DFT results

With hybrid DFT (HSE06), we obtain for AgHg2BS4 in Pmn21 a calculated least direct gap of 1.70 eV and a calculated band gap with spin-orbit coupling of 1.69 eV.
With r2SCAN+rVV10, we obtain for K$_{2}$HgSnS$_{4}$ in No. 121 a formation energy of -0.90 eV per atom.